DFT results

When an adlayer of NH on Al/Cu-terminated η2-CuAl(001) (axes b < c < a) (1.23 nm² surface supercell) is calculated with rev-vdW-DF2 (remark: not checked against measurements; the surface itself rearranges; may be far too high, as forms that rebuild the surface were set aside), the ΔEf per adsorbate at 10.6 nm^-2 vs. NH3(g) and H2(g), mean is -0.61 eV.